DFT (PBEsol) gives LuCd4O(BO3)3 [Cm] a calculated direct gap Eg^dir of 2.16 eV. HSE06 with spin-orbit coupling predicts that LiBaB9O15 [R-3c] (r²SCAN-relaxed geometry) has a calculated direct gap Eg^dir of 7.43 eV.